Q: What does r2SCAN on r2SCAN+rVV10 geometries give for a surface In atom (bonded to 4 O, and to Cl of the adsorbate; 1.1 Å below the adsorbate-free surface's top heavy atom) beside intact adsorbed GaCl3 on clean amorphous InGaZnO4 surface (θ = 0.86 nm⁻²) (remark: one small patch, and a learned potential made the glass; partly dissociated, with a bond stretched by over 18%)?
A: The Q_Bader of In (ground state) is 1.84 e and the net Bader charge of the core-ionized indium atom, core-hole charge included is 2.27 e.

Q: What does r2SCAN on r2SCAN+rVV10 geometries give for a surface In atom (bonded to 5 O, and to O of the adsorbate; 1.3 Å below the adsorbate-free surface's top heavy atom; one of 2 alike) beside reacted MoO2Cl2 (split into ClMoO2 (on In and O) and Cl (on In)) on uncovered (111) face of In2O3 in its bixbyite form (θ = 0.56 nm⁻²) (remark: other products may be lower)?
A: The Q_Bader of In (ground state) is 1.94 e, the net Bader charge of the core-ionized indium atom, core-hole charge included is 2.38 e and the range of initial-state In 3d5/2 core-level shifts among like atoms (max − min) is 0.12 eV.

Task: estimate the DFT (r2SCAN) result for an extra In atom in H-free amorphous silicon oxycarbide with 9% C (charge state +1, averaged over the lowest-energy site in each cell) (remark: the glass is a bond-switching model).
Answer: Bader partial charge of indium 0.92 e and net magnetic moment (spin) 0 Bohr magnetons

Q: What does DFT (r2SCAN) give for an As antisite on the Ga site (AsGa) in CuAu-type InGaAs2 (In and Ga in alternate (001) planes (the real alloy is mostly random), charge +2, atom: In with 4 As at 2.61 to 2.68 Å, 4.2 Å from the defect)?
A: The QTAIM atomic charge of In in the ground state is 0.70 e and the defect-induced change in the Bader charge on indium is -0.01 e.

Q: What does DFT (r2SCAN) give for indium interstitial in methylated silica glass (SiCOH) with two methyls per three silicon atoms (charge state 0, averaged over the lowest-energy site in each cell) (remark: the glass is a bond-switching model)?
A: The Bader partial charge of indium is 0.15 e and the net magnetic moment (spin) is 1 Bohr magnetons.

Task: estimate the DFT (r2SCAN) result for an extra In atom in amorphous sp²-bonded BN (charge +3, mean over cells' lowest sites) (remark: the glass is a bond-switching model; charge or spin leaves the guest in some cells; an electronic state is unsure).
Answer: Bader partial charge of indium 1.44 e and net magnetic moment (spin) 0 Bohr magnetons

Q: What does r2SCAN+rVV10 give for one In atom on free-standing pristine monolayer 1T-PtSe2 (where it lands)?
A: The Bader partial charge of indium is 0.62 e and the minimum In–Se distance is 2.90 angstrom.

Q: What does DFT (r2SCAN) give for cleavage through a sheet of In on Si sites in the (100) plane of cubic Si (space group #227) (indium sheet concentration 1.69/nm², equivalent to 1 in every 4 primitive planar cells, neutral supercell, to be split at an interlayer distance of 1.36 Å, In in the still intact crystal)?
A: The partial charge on indium from Bader analysis is 0.26 e, the minimum In-Si distance is 2.543 angstrom and the sheet-normal dilatation is 0.17 angstrom.